r²SCAN run on tetragonal RbCuF₄ (space group #127) finished: calculated direct band gap = 1.27 eV
r²SCAN run on triclinic GdYF₆ (space group #2) finished: calculated direct band gap = 6.68 eV
HSE run on orthorhombic B₄O₃N₂ (space group #44) finished: calculated direct band gap = 7.05 eV
r2SCAN+U run on orthorhombic VTcF₇ (space group #65) finished: calculated direct band gap = 1.44 eV
HSE run on TiO₂-II finished: calculated direct band gap = 4.25 eV; vs experiment: TiO2 (anatase, I41/amd): smallest direct gap 3.5 eV
r2SCAN+rVV10 run on monoclinic Si₄As₂O₁₁ (space group #8) finished: calculated direct band gap = 4.73 eV
HSE run on tetragonal CaC₂ (space group #139) finished: calculated direct band gap = 3.71 eV
PBE0 run on monoclinic BeCO₃ (space group #9) finished: calculated direct band gap = 8.78 eV, density = 2.12 g/cm³
HSE run on monoclinic Cu₂HfTeS₂ (space group #12) finished: calculated direct band gap = 0.42 eV
HSE run on Cu2CdHfTe4 (space group P-42m) finished: calculated direct band gap = 2.29 eV
HSE run on Ag2IBr (space group P3m1) finished: calculated direct band gap = 2.25 eV
r2SCAN+U run on orthorhombic AgMnSbBr₆ (space group #34) finished: calculated direct band gap = 2.37 eV
HSE run on LiBeBO3 (space group Cc) finished: calculated direct band gap = 9.99 eV
HSE run on orthorhombic Na₂C₂O₄ (space group #71) finished: calculated direct band gap = 4.78 eV, density = 2.26 g/cm³
r2SCAN+rVV10 run on monoclinic AlMoCl₆ (space group #13) finished: calculated direct band gap = 2.49 eV
HSE06+D3 run on BiTeI (space group P3m1) finished: calculated direct band gap = 1.56 eV, density = 7.21 g/cm³, E_hull (compound itself excluded from the hull) = -21 meV per atom; vs experiment: density 6.91 g/cm³ (experimental density); BiTeI (P-3m1): band gap 0.38 eV
GGA-PBE run on cubic NaSrBi (space group #216) finished: calculated direct band gap = 0.90 eV
HSE run on SrPbCu2O4 (space group I4mm) finished: calculated direct band gap = 1.63 eV
HSE run on rhombohedral AgInS₂ (space group #166) finished: calculated direct band gap = 0.91 eV; vs experiment: AgInS2 (chalcopyrite, I-42d): band gap 1.87 eV (direct)
HSE run on monoclinic Tl₄WO₅ (space group #7) finished: calculated direct band gap = 2.78 eV
HSE run on tetragonal Cs₂Rb₃Li₂F₇ (space group #139) finished: calculated direct band gap = 7.81 eV
GGA-PBE run on full-Heusler Fe₂NbAl finished: calculated direct band gap = 0.30 eV
HSE run on monoclinic RbBiClF₆ (space group #8) finished: calculated direct band gap = 2.92 eV
HSE run on Rb2NaLiTe2 (space group P-4m2) finished: calculated direct band gap = 3.03 eV
GGA-PBE run on orthorhombic NaB₂F₇ (space group #34) finished: calculated direct band gap = 7.94 eV
HSE run on tetragonal PbSeO₃ (space group #76) finished: calculated direct band gap = 4.71 eV; vs experiment: PbSeO3 (P21/m): band gap 3.17 eV
r2SCAN+U run on orthorhombic Cs₃VBr₂Cl₃ (space group #63) finished: calculated direct band gap = 3.37 eV
r2SCAN+rVV10 run on αII-VO(PO₄) finished: calculated direct band gap = 2.41 eV
r2SCAN+U+rVV10 run on monoclinic Rb₃Fe₂Br₂Cl₇ (space group #12) finished: calculated direct band gap = 1.93 eV
HSE run on monoclinic NaSeO₃ (space group #11) finished: calculated direct band gap = 5.56 eV
r2SCANh run on tetragonal CsInSe₂ (space group #122) finished: calculated direct band gap = 2.40 eV, density = 4.65 g/cm³
HSE run on cubic Ra₂AcTaO₆ (space group #225) finished: calculated direct band gap = 5.12 eV, density = 9.11 g/cm³, E_hull (compound itself excluded from the hull) = 14 meV per atom